Calculations on ordered GaP₀.₄As₀.₆ in #119 with optB86b-vdW yield a volume of 22 Å³/atom.
Calculations on Cd₆SSe₅ in #12 with r2SCAN yield a volume of 23 Å³/atom.
With r2SCAN, we obtain for Hf3Cu in P4/mmm a volume of 19 Å³/atom.
Calculations on CaGa₂Si₂ in #194 (in the CaAl₂Si₂ lattice) with HISS (remark: doubtful) yield a density of states within about 0.2 eV of the Fermi level of 0.157 states/eV per atom.
Calculations on HfSn₂Se₆ in #164 with rVV10 yield a volume of 27 Å³/atom.
With HSE12s, we obtain for MoPt in #123 a volume of 15 Å³/atom.
With r2SCAN, we obtain for KICl2 in P63/mmc (remark: without LO-TO splitting) a highest zone-center phonon of 281 cm-1.
With r2SCAN, we obtain for RbNaCaH₄ in #107 an electron effective mass of 0.94 m_e.
With r2SCAN, we obtain for wurtzite gallium(III) nitride in #186 (+2.4% [1-100] uniaxial strain, lateral dimensions fixed) an energy relative to the unstrained cell of 6.889 meV/atom and a uniaxial stress, positive in tension of 8.249 GPa.
With HSE06, we obtain for molybdenum diphosphide (MoP₂) in #36 ([001]–[010] shear strain: +2.25%) a density of states within about 0.2 eV of the Fermi level of 0.115 states/eV per atom, an energy relative to the unstrained cell of 3.972 meV/atom and a shear stress of 3.925 GPa.
With PBEsol, we obtain for Zr₂Ir in #140 a volume of 20 Å³/atom.
Calculations on CsBe₄As₃ in #123 with PET-OMAD-S (machine-learned potential) yield a shear modulus (Hill average) of 34.59 GPa, a Young's modulus (Hill average) of 84.16 GPa, an elastic constant C11 of 119.8 GPa, an elastic constant C12 of 11.57 GPa, an elastic constant C13 of 28.06 GPa and an elastic constant C33 of 75.22 GPa.
Calculations on Cd₅Cu in #123 with PBEsol yield a lowest optical phonon at the zone centre (negative if imaginary) of 28.39 cm⁻¹.
Calculations on ZnSiS₃ in #148 with GW (G0W0 from r2SCAN) yield a calculated band gap of 3.0 eV.
With HISS, we obtain for Ga₃B₂P₅ in #44 an electron effective mass of 0.31 m_e.
Experimentally, SrCuO2 (phase not stated) has an optical gap of 1.8 eV (charge-transfer gap). With LDA, we obtain for SrCuO2 in Cmmm a calculated band gap of 0.0 eV.
Calculations on K₂H₆GeO₆ in #148 with PBEsol yield a volume of 9 Å³/atom.
Calculations on CoPd₇ in #225 with r2SCAN yield a volume of 15 Å³/atom.
With LDA, we obtain for PbCd4TeSe4 in Cm a hole mass (harmonic mean over directions) of 0.996 m_e and an energy of mixing from PbCd4Te5 and PbCd4Se5 in the Imm2 structure of -2.854 meV/atom.
With AM05, we obtain for Sc₂SiAl in #51 a density of states within about 0.2 eV of the Fermi level of 0.792 states/eV per atom.
Calculations on CsCdYF₆ in #149 with HSE06 yield a calculated smallest direct gap of 7.211 eV, a shear modulus (Hill average) of 9.00 GPa, a Young's modulus (Hill average) of 23.91 GPa, an elastic constant C11 of 52.00 GPa, an elastic constant C12 of 31.89 GPa and an elastic constant C13 of 13.63 GPa.
With PBEsol, we obtain for CaSiAs₂ in #122 (remark: without LO-TO splitting) a highest zone-center phonon of 412 cm-1.
Calculations on Cs2Sn2Cl5I in Amm2 with HSE06 yield a lattice constant a of 5.619 Å, a lattice constant b of 11.93 Å, a lattice constant c of 11.49 Å, a density of 3.481 g/cm³, a mean distance to the nearest neighbour of 2.908 Å and a shortest distance from Cs to its first shell of neighbours of 3.574 Å.
Calculations on MgCd2HgO4 in Cmmm with HSE06 yield a highest zone-centre vibration of the computed cell of 494.9 cm⁻¹.